Computed values

With r2SCAN, we obtain for Sn₂NiLa₃ [Pnma] a closest Ni–Sn contact distance of 2.75 angstrom and a closest La–Ni contact distance of 3.04 angstrom.
With r2SCAN, we obtain for In₅Mn₂Zr₄ [P2/m] a distance between nearest manganese atoms of 2.57 angstrom, a closest Zr–Mn contact distance of 2.76 angstrom, a closest Mn–In contact distance of 2.83 angstrom and a distance between nearest indium atoms of 3.00 angstrom.
Calculations on Sc4NiCu2Zn [R-3m] with r2SCAN yield a closest Sc–Ni contact distance of 2.70 angstrom, a closest Sc–Cu contact distance of 2.75 angstrom and a closest Sc–Zn contact distance of 2.84 angstrom.
With r2SCAN, we obtain for NdB₃F₁₂ [P6₃/m] a closest B–F contact distance of 1.33 angstrom and a closest Nd–F contact distance of 2.40 angstrom.